formula & case & method & remark & energy of the initial state relative to the neutral passivated site alone [eV] \\
\hline
dangling bond on an As atom bonded to two Ga and one As, near the interface of Al2O3 deposited on the As-terminated GaAs(001) surface & 1.6 Å into the GaAs from interface 2, the lower As-terminated (001) face of GaAs against Al2O3, total charge 0, reaction: As-H → H in one of that atom's back bonds & HISS & one path at one site in one model; the bonds that change differ from those named; the reactants have a lower arrangement; not checked against measurements & 0.27 \\